Task: estimate the PBEsol result for a two-dimensional structure of Ge3Si3P4As2 (under an in-plane biaxial strain of +4%).
Answer: E_strain 28.70 meV atom⁻¹ and mean in-plane 2D stress (positive = tensile) 3.413 N/m

Q: What does MACE-MPA-0 (machine-learned potential) give for indium fluoride (Pm-3m, no. 221) (-2.4% (001) biaxial strain)?
A: The E_strain is 15.15 meV atom⁻¹ and the mean in-plane stress (negative in compression) is -5.792 GPa.

Task: estimate the r2SCAN+D3(BJ)-ATM result for AlGaV2Se8 (C2, no. 5) (-1.5% (001) biaxial strain) (remark: doubtful: it includes the strain energy of another functional's geometry).
Answer: E_strain 5.293 meV atom⁻¹

Q: What does PBEsol give for Ga6InAlN8 (P-42m, no. 111) (-1% (001) biaxial strain)?
A: The E_strain is 1.884 meV atom⁻¹ and the mean in-plane stress (negative in compression) is -2.460 GPa.

Task: estimate the CHGNet 0.3.0 (machine-learned potential) result for Sc2AlIn3N6 (P1, no. 1) (-0.75% (010) biaxial strain).
Answer: E_strain 0.614 meV atom⁻¹ and mean in-plane stress (negative in compression) -0.899 GPa

Q: What does PET-MAD-S 1.6+D3(BJ) (machine-learned potential) give for CaMgZn4As4 (P2/m, no. 10) (under +1.5% shear between [100] and [010])?
A: The E_strain is 0.330 meV atom⁻¹ and the shear stress σs is 0.342 GPa.

Q: What does PET-MAD-S 1.6 (machine-learned potential) give for Ge3Si3N8 (R3) (+0.8% biaxial strain in the (0001) plane)?
A: The E_strain is 2.396 meV atom⁻¹ and the mean in-plane stress (negative in compression) is 4.469 GPa.

Q: What does EAM (force field) give for CoAgNi (P3m1, no. 156) (uniaxially strained by -0.75% along [0001])?
A: The E_strain is 0.396 meV atom⁻¹ and the uniaxial stress (tension positive) is -1.288 GPa.